Relaxed structures from a DFT study of C on As's site at the Al core of the 90° Shockley partial in AlAs (F-43m)

They can include metastable forms and reference structures, such as a clean host or a free molecule. Learned potentials proposed many of the starting structures, and made any amorphous part.

The defect in the dipole's cell (Al288As287C, charge +3), relaxed in r2SCAN:
576
Lattice="19.6482 -19.728 0.0167 22.0094 19.728 -0.0284 0 0 16.0645" pbc="T T T"
As 10.992 -10.276 0.014
As 17.983 -10.272 0.007
Al 20.307 -9.454 0.004
As 20.342 -6.991 0.015
As 27.232 -7.009 0.011
Al 15.717 -6.156 0.011
Al 22.664 -6.167 0.012
Al 29.539 -6.216 0.029
As 15.84 -3.691 0.017
As 22.79 -3.703 0.014
As 29.605 -3.749 0.023
Al 18.208 -2.874 0.02
Al 25.113 -2.868 0.002
As 18.523 -0.424 0.031
Al 20.866 0.42 0.005
As 35.487 2.831 0.001
As 21.178 2.869 0.011
Al 23.516 3.708 0.003
Al 16.675 3.767 0.01
As 30.653 6.11 0.034
As 16.748 6.203 0.019
As 23.63 6.167 0.004
Al 12.163 7.017 -0.004
Al 19.052 7.004 0.009
Al 25.962 6.98 0.004
Al 32.992 6.959 -0.003
As 12.159 9.444 0
As 25.999 9.447 -0.005
As 19.067 9.454 0.01
Al 14.464 10.231 0.037
Al 21.369 10.281 -0.004
Al 28.325 10.263 0.001
As 21.327 12.742 -0.014
As 28.299 12.737 -0.022
Al 16.726 13.487 -0.002
Al 30.637 3.627 0.097
As 14.434 12.673 0.079
Al 31.923 -3.019 0.232
Al 13.974 0.631 0.296
As 32.481 -0.61 0.741
Al 11.648 0.687 1.428
As 34.785 -0.617 1.74
As 12.248 -3.567 1.914
As 28.845 -0.476 1.946
As 6.928 -0.419 1.917
Al 4.549 0.436 1.948
Al 24.356 0.424 1.946
Al 39.347 0.434 1.939
As 10.992 2.992 1.921
Al 6.501 3.772 1.877
As 22.036 19.312 1.931
As 17.013 -16.841 1.99
Al 19.329 -16.015 1.98
As 19.193 -13.561 1.999
As 26.081 -13.527 1.983
Al 14.486 -12.767 2.012
Al 21.501 -12.739 1.992
As 14.48 -10.281 2.013
As 21.463 -10.284 2.006
As 28.345 -10.273 2.013
Al 16.818 -9.454 2.018
Al 23.773 -9.471 1.999
Al 30.657 -9.51 2.021
Al 9.827 -9.419 2.022
As 30.645 -7.081 2.024
As 16.856 -6.98 2.031
As 23.796 -7.011 2.011
As 9.839 -6.916 2.001
Al 19.198 -6.166 2.025
Al 26.1 -6.189 2.014
Al 12.187 -6.076 1.975
As 5.015 -3.698 1.997
As 19.324 -3.701 2.037
As 26.195 -3.727 2.009
Al 35.153 -3.048 2.015
Al 7.34 -2.883 2.001
Al 21.67 -2.869 2.02
Al 28.501 -2.935 2.021
Al 14.7 -2.837 2.014
As 21.996 -0.416 2.005
As 4.25 2.88 1.961
As 17.738 2.871 2.024
As 24.683 2.873 2.001
Al 34.207 3.582 2.014
Al 20.056 3.703 2.022
Al 27.055 3.675 2.005
Al 13.261 3.853 1.984
As 27.137 6.145 2.008
As 34.156 6.079 1.996
As 20.17 6.16 2.018
As 13.305 6.27 2.02
Al 8.724 7.023 1.974
Al 15.62 7.012 2.028
Al 22.483 6.993 2.013
Al 29.485 6.95 2.045
As 15.62 9.448 2.041
As 29.513 9.44 2.012
As 22.517 9.455 2.007
Al 17.918 10.262 2.02
Al 24.835 10.275 2.002
As 17.875 12.714 2.016
As 24.803 12.742 1.989
Al 20.165 13.551 1.996
Al 27.12 13.56 1.987
As 20.05 16.012 1.976
Al 22.335 16.852 1.961
Al 32.937 -6.301 2.129
As 15.189 -0.425 2.134
Al 17.496 0.418 2.078
As 31.771 2.78 2.153
As 32.893 -3.866 2.27
Al 31.078 0.41 2.476
As 11.532 -0.338 3.78
As 38.135 -0.42 3.891
Al 27.693 0.411 3.902
Al 35.749 0.418 3.872
Al 7.567 0.662 3.943
Al 9.929 3.795 3.944
As 20.469 -16.85 4
Al 22.757 -16.009 3.997
As 15.692 -13.566 4.013
As 22.642 -13.564 4.008
Al 18.02 -12.745 4.01
Al 24.932 -12.739 4.007
As 10.991 -10.28 4.026
As 17.99 -10.282 4.018
As 24.895 -10.296 4.017
Al 20.314 -9.463 4.018
Al 27.192 -9.487 4.02
Al 13.317 -9.416 4.014
As 27.188 -7.053 4.025
As 20.348 -7.002 4.025
As 13.338 -6.919 4.004
Al 29.502 -6.335 4.032
Al 22.669 -6.183 4.023
Al 8.67 -6.067 4.013
Al 15.7 -6.133 4.039
As 29.491 -3.918 4.014
As 36.292 -3.769 4.044
As 22.786 -3.719 4.023
As 8.687 -3.541 3.994
Al 3.794 -2.888 3.998
Al 18.185 -2.859 4.044
Al 25.103 -2.885 4.015
Al 11.132 -2.794 3.969
As 3.471 -0.427 3.962
As 25.387 -0.428 3.987
Al 1.134 0.428 3.965
Al 20.896 0.42 4.045
As 28.209 2.835 4.035
As 14.296 2.888 3.991
As 21.187 2.871 4.027
As 35.476 2.861 3.998
As 7.615 3.039 3.972
Al 16.62 3.699 4.029
Al 23.525 3.705 4.013
Al 37.823 3.7 3.97
As 9.867 6.225 3.988
As 16.718 6.153 4.036
As 23.641 6.168 4.016
Al 12.165 7.039 4.024
Al 19.028 6.975 4.026
Al 25.973 6.989 4.014
Al 32.992 6.951 4.01
As 19.056 9.431 4.024
As 12.152 9.466 4.029
As 26.016 9.463 4.008
Al 21.358 10.267 4.015
Al 28.346 10.294 4.013
As 21.319 12.728 4.005
As 28.348 12.786 3.993
Al 16.728 13.503 4.033
Al 23.622 13.551 3.995
As 23.503 16.014 3.975
Al 18.889 16.853 3.974
As 15.795 -3.659 4.063
As 18.538 -0.411 4.111
Al 13.992 0.435 4.082
Al 30.622 3.621 4.148
As 30.648 6.104 4.076
Al 14.471 10.219 4.056
As 14.452 12.651 4.096
Al 31.701 -3.042 4.273
As 31.182 -0.625 4.805
As 28.87 -0.622 5.783
As 34.814 -0.48 5.913
Al 39.305 0.424 5.912
Al 10.981 0.664 5.886
As 22.013 19.314 5.931
As 16.99 -16.849 6.013
Al 19.313 -16.022 6.02
As 19.182 -13.566 6.024
As 26.083 -13.523 6.027
Al 14.521 -12.727 6.023
Al 21.492 -12.746 6.026
As 14.495 -10.253 6.019
As 21.454 -10.29 6.031
As 28.346 -10.267 6.028
Al 23.765 -9.481 6.037
Al 9.826 -9.424 6.035
Al 16.832 -9.447 6.026
As 16.87 -6.981 6.031
As 23.781 -7.024 6.038
As 9.834 -6.921 6.028
Al 19.208 -6.168 6.033
Al 26.086 -6.219 6.037
Al 12.182 -6.089 6.027
As 26.156 -3.768 6.033
As 5.018 -3.699 6.001
As 19.335 -3.707 6.038
As 12.234 -3.584 6.035
Al 28.465 -3.043 6.012
Al 7.341 -2.875 5.984
Al 21.678 -2.874 6.032
Al 35.13 -2.943 6.033
As 6.919 -0.408 5.982
As 22.009 -0.423 6.045
Al 4.546 0.442 5.971
Al 24.337 0.435 6.015
As 4.252 2.885 5.993
As 17.715 2.872 6.049
As 24.667 2.882 6.027
As 10.998 3.04 6.009
Al 20.047 3.696 6.034
Al 27.025 3.697 6.021
Al 34.287 3.693 6.04
Al 13.325 3.8 6.026
As 13.3 6.227 6.027
As 20.166 6.156 6.034
As 27.128 6.161 6.028
As 34.204 6.158 6.015
Al 8.725 7.027 6.003
Al 15.613 6.998 6.048
Al 22.483 6.986 6.024
As 22.518 9.45 6.022
As 29.508 9.453 6.028
Al 17.918 10.246 6.033
Al 24.836 10.27 6.015
As 17.882 12.694 6.029
As 24.805 12.739 6.002
Al 20.164 13.553 6.011
Al 27.123 13.558 5.997
As 20.045 16.016 5.987
Al 22.331 16.855 5.981
Al 30.653 -9.488 6.056
As 30.645 -7.056 6.061
Al 32.947 -6.293 6.116
Al 14.65 -2.8 6.083
Al 17.337 0.432 6.097
Al 6.504 3.775 6.07
Al 29.472 6.971 6.061
As 15.616 9.436 6.063
As 32.913 -3.855 6.199
As 14.907 -0.336 6.218
As 31.952 2.834 6.169
Al 32.598 0.454 6.483
As 10.197 -0.453 7.867
Al 27.933 0.418 7.918
Al 35.968 0.397 7.875
As 20.496 -16.847 8.028
As 15.689 -13.559 8.033
As 22.654 -13.565 8.033
Al 18.015 -12.736 8.034
As 10.992 -10.275 8.045
As 17.983 -10.272 8.038
As 24.917 -10.293 8.047
Al 20.307 -9.454 8.039
Al 27.213 -9.462 8.042
Al 13.325 -9.434 8.032
As 20.343 -6.991 8.045
As 27.232 -7.009 8.046
As 13.361 -6.95 8.02
Al 15.717 -6.155 8.04
Al 22.664 -6.168 8.042
Al 8.606 -6.147 8.039
As 36.283 -3.794 8.021
As 8.519 -3.669 8.035
As 15.839 -3.69 8.043
As 22.79 -3.703 8.043
Al 3.818 -2.877 8.018
Al 10.862 -2.862 7.975
Al 18.207 -2.873 8.049
Al 25.113 -2.868 8.033
As 3.48 -0.42 7.989
As 25.545 -0.42 7.962
As 38.277 -0.434 7.953
Al 1.119 0.426 7.982
Al 20.865 0.42 8.033
Al 7.941 0.534 7.998
As 35.487 2.831 8.031
As 21.178 2.87 8.042
As 28.24 2.857 8.006
Al 23.515 3.709 8.034
Al 37.813 3.707 8.003
Al 9.868 3.833 8.034
As 23.63 6.167 8.036
As 9.857 6.254 8.016
Al 12.165 7.017 8.038
Al 19.053 7.006 8.046
Al 25.962 6.98 8.037
Al 32.992 6.96 8.027
As 12.16 9.445 8.036
As 25.999 9.447 8.029
As 19.068 9.456 8.046
Al 21.37 10.282 8.031
Al 28.326 10.264 8.036
As 21.328 12.743 8.021
As 28.299 12.738 8.014
Al 16.726 13.487 8.031
Al 23.633 13.562 8.011
As 23.521 16.026 7.991
Al 18.889 16.83 7.999
Al 22.801 -16.015 8.054
Al 24.953 -12.75 8.062
Al 29.539 -6.216 8.065
As 29.605 -3.75 8.057
As 18.521 -0.424 8.058
As 7.622 2.95 8.097
As 14.375 3.037 8.079
Al 30.637 3.627 8.128
Al 16.677 3.772 8.067
As 30.653 6.11 8.066
As 16.75 6.207 8.06
Al 14.465 10.232 8.072
As 14.434 12.674 8.113
Al 31.923 -3.02 8.265
Al 13.955 0.646 8.348
As 32.481 -0.61 8.773
Al 11.623 0.713 9.485
As 34.784 -0.618 9.772
As 12.256 -3.57 9.943
As 16.998 -16.844 10.027
Al 19.31 -16.014 10.026
As 19.187 -13.559 10.036
Al 14.484 -12.767 10.043
Al 21.497 -12.737 10.041
As 14.479 -10.281 10.043
As 21.458 -10.28 10.042
As 28.342 -10.275 10.05
Al 16.817 -9.453 10.048
Al 23.765 -9.456 10.043
As 23.792 -7 10.046
As 9.845 -6.922 10.039
Al 26.099 -6.185 10.047
Al 12.191 -6.077 10.006
As 5.038 -3.669 10.037
As 26.194 -3.724 10.041
Al 35.152 -3.05 10.047
Al 21.669 -2.867 10.048
Al 14.704 -2.838 10.043
As 28.844 -0.475 9.978
As 21.997 -0.415 10.033
Al 24.357 0.424 9.976
Al 39.341 0.432 9.974
Al 4.568 0.453 9.999
As 4.337 2.9 10.045
As 24.685 2.873 10.032
As 10.901 2.985 10.043
Al 34.205 3.581 10.044
Al 27.056 3.675 10.037
As 27.138 6.145 10.04
As 34.154 6.078 10.026
Al 8.705 7.02 10.039
Al 22.487 6.996 10.046
As 29.514 9.44 10.046
As 22.522 9.46 10.04
Al 24.84 10.283 10.035
As 17.872 12.709 10.05
As 24.814 12.753 10.022
Al 20.162 13.548 10.031
Al 27.133 13.581 10.022
As 20.046 16.008 10.009
Al 22.331 16.849 9.997
As 22.028 19.307 9.968
As 26.097 -13.6 10.061
Al 30.652 -9.517 10.059
Al 9.829 -9.423 10.056
As 30.645 -7.087 10.059
As 16.856 -6.979 10.059
Al 19.197 -6.165 10.054
As 19.324 -3.7 10.065
Al 28.501 -2.934 10.054
Al 7.354 -2.806 10.078
As 6.97 -0.317 10.062
Al 17.499 0.416 10.107
As 17.749 2.869 10.066
Al 20.063 3.704 10.058
Al 13.188 3.837 10.06
As 20.174 6.161 10.053
As 13.289 6.254 10.061
Al 15.606 7.002 10.067
Al 29.485 6.95 10.077
As 15.612 9.439 10.076
Al 17.911 10.257 10.055
Al 32.935 -6.304 10.163
As 15.195 -0.428 10.159
As 31.769 2.78 10.183
As 32.892 -3.869 10.303
Al 6.671 3.674 10.326
Al 31.077 0.41 10.508
As 11.569 -0.346 11.82
As 38.128 -0.426 11.923
Al 27.692 0.413 11.934
Al 35.744 0.417 11.904
As 20.46 -16.853 12.033
Al 22.754 -16.027 12.029
As 15.686 -13.566 12.045
As 22.649 -13.57 12.04
Al 18.013 -12.741 12.042
Al 24.947 -12.733 12.039
As 24.89 -10.289 12.05
Al 13.319 -9.417 12.046
As 13.341 -6.92 12.036
Al 8.676 -6.061 12.045
As 29.491 -3.918 12.046
As 8.712 -3.535 12.027
Al 3.792 -2.876 12.03
Al 25.102 -2.883 12.047
Al 11.153 -2.789 12.001
As 3.465 -0.426 11.994
As 25.386 -0.425 12.019
Al 1.132 0.427 11.998
Al 7.499 1.105 11.976
As 14.291 2.875 12.025
As 35.466 2.859 12.03
C 7.596 3.034 11.998
Al 9.486 3.666 11.971
Al 23.532 3.706 12.045
Al 37.81 3.701 12.003
As 9.817 6.128 12.018
As 23.645 6.17 12.048
Al 32.993 6.948 12.042
Al 25.976 6.992 12.046
As 26.02 9.467 12.04
Al 21.358 10.266 12.048
Al 28.349 10.3 12.045
As 21.32 12.727 12.037
As 28.354 12.794 12.025
Al 23.624 13.553 12.027
As 23.505 16.013 12.007
Al 18.882 16.847 12.006
As 10.994 -10.285 12.058
As 17.985 -10.278 12.05
Al 20.308 -9.458 12.05
Al 27.187 -9.482 12.052
As 20.344 -6.996 12.057
As 27.186 -7.048 12.057
Al 29.501 -6.335 12.064
Al 22.663 -6.172 12.055
Al 15.703 -6.135 12.07
As 36.286 -3.778 12.076
As 15.8 -3.663 12.092
As 22.783 -3.71 12.055
Al 18.188 -2.861 12.075
As 18.545 -0.415 12.139
Al 14 0.42 12.113
Al 20.9 0.419 12.075
As 28.209 2.835 12.067
As 21.198 2.87 12.059
Al 16.612 3.695 12.062
As 16.715 6.148 12.068
As 30.649 6.104 12.109
Al 12.108 6.981 12.057
Al 19.026 6.973 12.058
As 12.129 9.422 12.062
As 19.055 9.428 12.056
Al 14.448 10.195 12.089
As 14.442 12.632 12.128
Al 16.718 13.492 12.065
Al 30.622 3.62 12.18
Al 31.701 -3.042 12.305
As 31.182 -0.624 12.837
Al 6.679 3.674 13.678
As 28.87 -0.621 13.815
As 34.813 -0.481 13.946
As 6.959 -0.308 13.905
Al 39.299 0.422 13.942
Al 10.958 0.668 13.906
As 16.976 -16.851 14.041
Al 19.295 -16.021 14.039
As 26.099 -13.602 14.012
Al 21.489 -12.744 14.042
As 5.041 -3.67 14.026
Al 28.464 -3.041 14.043
Al 7.356 -2.801 13.972
Al 24.337 0.435 14.049
Al 4.564 0.461 13.983
As 4.343 2.907 13.973
As 10.898 3.045 13.952
Al 13.249 3.78 14.021
As 34.203 6.157 14.049
Al 8.705 7.024 14
Al 24.842 10.279 14.047
As 24.815 12.75 14.033
Al 20.16 13.55 14.041
Al 27.135 13.579 14.027
As 20.041 16.012 14.018
Al 22.326 16.852 14.01
As 22.005 19.309 13.959
As 19.177 -13.564 14.052
Al 14.519 -12.727 14.057
As 14.494 -10.253 14.053
As 21.449 -10.287 14.06
As 28.342 -10.269 14.056
Al 23.757 -9.466 14.058
Al 30.648 -9.494 14.083
Al 9.829 -9.429 14.065
Al 16.831 -9.446 14.06
As 30.643 -7.061 14.091
As 16.869 -6.98 14.065
As 23.777 -7.013 14.067
As 9.841 -6.928 14.054
Al 32.945 -6.296 14.147
Al 19.207 -6.166 14.068
Al 26.085 -6.216 14.069
Al 12.187 -6.09 14.06
As 26.155 -3.765 14.065
As 19.334 -3.706 14.073
As 12.244 -3.588 14.069
Al 21.677 -2.872 14.067
Al 35.129 -2.945 14.065
Al 14.659 -2.807 14.115
As 22.009 -0.422 14.08
Al 17.349 0.427 14.127
As 17.728 2.867 14.07
As 24.669 2.882 14.061
Al 20.055 3.696 14.062
Al 27.027 3.697 14.054
Al 34.284 3.693 14.075
As 13.284 6.209 14.052
As 20.17 6.156 14.064
As 27.129 6.161 14.06
Al 15.598 6.986 14.075
Al 22.486 6.99 14.055
Al 29.473 6.971 14.093
As 15.607 9.425 14.093
As 22.523 9.454 14.053
As 29.509 9.453 14.059
Al 17.91 10.24 14.063
As 17.878 12.688 14.06
As 32.911 -3.857 14.23
As 14.93 -0.348 14.242
As 31.95 2.834 14.202
Al 32.598 0.454 14.516
As 10.193 -0.456 15.894
Al 35.969 0.397 15.908
As 7.62 2.953 15.907
As 20.497 -16.847 16.027
Al 22.802 -16.014 16
As 22.655 -13.565 16.046
Al 24.954 -12.751 16.014
As 8.519 -3.671 16.023
Al 3.818 -2.876 16.036
Al 10.862 -2.863 16.003
As 3.48 -0.42 15.994
As 25.545 -0.42 15.996
As 38.277 -0.434 15.986
Al 1.119 0.426 16
Al 27.932 0.417 15.951
Al 7.938 0.536 15.97
As 28.24 2.857 16.04
Al 37.813 3.707 16.036
Al 9.865 3.833 16.019
As 9.855 6.255 16.021
Al 23.633 13.562 16.04
As 23.521 16.026 16.018
Al 18.889 16.83 16.031
As 15.689 -13.559 16.066
Al 18.015 -12.735 16.063
As 24.917 -10.294 16.052
Al 27.213 -9.462 16.066
Al 13.325 -9.435 16.067
As 13.361 -6.95 16.056
Al 8.606 -6.149 16.054
As 36.283 -3.794 16.053
As 14.374 3.024 16.055
